{"formula": "2H-MoS2", "sg": "P63/mmc", "case": "H–N complex (H_i–N_S)", "xc": "HSE06", "binding energy (positive if they attract) (N_S(-1) + H_i(+1) → N_S–H_i(0)) [eV]": 2.86}
{"formula": "HfSiO4", "sg": "I41/amd", "case": "Ti on Si's site, in the growth that favours it most", "xc": "r2SCAN with HSE06 band edges", "remark": "further charges may be stable", "formation energy with Fermi level in mid gap [eV]": 1.00}